First-principles data

Crystal; Space group; Case; Theory; Density of electronic states g(E) within roughly 0.2 eV on either side of the Fermi level [states/eV per atom]
Mg2CuAl; -; (0001) film, about 13 Å thick (on the ordered crystal's own axes), with Cd for the outermost Mg; hybrid DFT (HSE06); 0.297
Ti3Mo2; R-3m; (0001) face, 18.3-Å-thick slab; rVV10; 1.277